formula, symmetry, case, theory, remark, work function [eV]
HfIrSn intermetallic, -, "slab model of the (110) surface, thickness: approx. 9 Å", HSE, doubtful: this k-mesh is coarse for a metal, 3.99
monoclinic BaPt2Sb2 (barium platinum antimonide), #12, "(110) surface, 4.8 Å thick film", vdW-DF2, -, 3.54